DFT results

SrLa4Ge3 (P-6c2) by r²SCAN → calculated band-gap energy 0.00 eV
Ba4Cu2HgZnO8 (I4/mmm) by r²SCAN → calculated band-gap energy 0.37 eV
Y$_2$Ni$_{17}$ (#12) by PBE → calculated band-gap energy 0.00 eV
Ba$_2$SrMoO$_6$ (#148) by HSE06 → calculated band-gap energy 3.72 eV
Nowotny–Juza LiMgAs by HSE06 → calculated band-gap energy 2.12 eV
Pd$_3$As$_5$Br$_{21}$ (#2) by r2SCAN+rVV10 → calculated band-gap energy 1.54 eV
NaBa$_2$AgH$_6$ (#225) by HSE06 → calculated band-gap energy 1.84 eV
MgI2 (R-3m) by HSE06 → calculated band-gap energy 4.34 eV
LiBiTe$_2$ (#166) by HSE06 with spin-orbit coupling → calculated band-gap energy 0.46 eV
CuFeF$_6$ (#102) by r²SCAN → calculated band-gap energy 1.10 eV
cubic Rb3DyF6 (Fm-3m) by HSE06 (remark: 4f levels left out) → calculated band-gap energy 7.79 eV
Li$_4$MgF$_6$ (#5) by HSE06 → calculated band-gap energy 10.60 eV